First-principles data

Within DFT-r2SCAN, W<sub>2</sub>Co<sub>3</sub>NiSi<sub>6</sub> (R3m) is found to have a formation energy per atom of -0.18 eV atom⁻¹.